DFT results

At the PET-OMat-S+D3(BJ) (machine-learned potential) level, ZrGeSSe3 (space group Cmc21) shows an incompressibility of 32 GPa.
According to HSEsol, ZnIrY (space group Cmcm, #63) has a theoretical band gap of 0.0 eV.
At the PET-OMAD-S (machine-learned potential) level, RuTa4 (space group I4/m, #87) shows a formation energy of -0.2 eV/atom.
At the PBEsol level, Ga2Fe3Nb (space group P-3m1, #164) shows a lowest zone-centre optic mode frequency (negative when imaginary) of 95.84 1/cm.
At the r²SCAN+SOC level, PdRh2Ru (space group P4/mmm, #123) shows an electronic density of states near the Fermi level (within about 0.2 eV) of 1.121 states/eV per atom and an average vF of 4.479 10⁵ m/s.
At the r²SCAN+D3(BJ)-ATM level, ordered YCd0.5Zn0.5AsO (space group P-4m2, #115) shows a hole effective mass (harmonic mean over directions) of 0.383 m0.
At the r²SCAN level, a Cl substitutional on N in molybdenum mononitride (MoN) (space group P63/mmc, #194) (doped with 6.25% chlorine) shows an electronic density of states near the Fermi level (within about 0.4 eV) of 0.459 states/eV per atom.
At the PBEsol level, a neutral vacancy on the Mo sublattice (site 2 of 2) in ordered W0.5Mo0.5S1.5Se0.5 (space group Imm2, #44) (24-atom cell, chemical potentials of the pure elements) (remark: doubtful: it includes the strain energy of another functional's geometry) shows a defect formation energy of 7.1 eV.